Sc3Co2Ge7 (space group Cmmm) / r²SCAN / minimum cobalt–germanium bond distance d_min 2.23 angstrom / minimum scandium–germanium bond distance d_min 2.87 angstrom